Simulation summary

Formula & Space group & Method & V/N [Å³ per atom] \\
\hline
Ni$_3$CrP$_4$ & Pm & r²SCAN & 12.2 \\
Rh$_5$BaP$_2$ & Immm & r²SCAN & 16.4 \\
ordered Hf$_{1.5}$Ti$_{0.5}$Pd & P4mm & r²SCAN & 18.4 \\
FrIF$_6$ & R$\bar{3}$ & r²SCAN & 19.9 \\
Pb$_3$Cs$_2$Br$_8$ & C2/m & r²SCAN+rVV10 & 43.1 \\
Au$_2$IrBa$_6$ & Pnnm & r²SCAN & 46.9 \\
Y$_5$Sr & Cm & r²SCAN & 35.9 \\
Y3Ir4P4 & Immm & r²SCAN & 17.2 \\